DFT results

With r²SCAN+rVV10, we obtain for the band of the umbrella of CH3 bonded to Si (3 modes per cell) at the reacting site before the step O-SiMe3* + InMe3 → O-InMe2* + SiMe4 (earlier: SiMe3(NMe2) binds at O-H and loses NMe2 as HNMe2) on α-cristobalite SiO2(101) surface with 4.9 single silanol groups per nm² (1.6 nm² cell) (remark: such values missed their lab check in r2SCAN+rVV10) an intensity-weighted band center in the harmonic approximation of 1272 1/cm and a harmonic vibrational frequency upon H-to-D isotopic substitution of 1013 1/cm.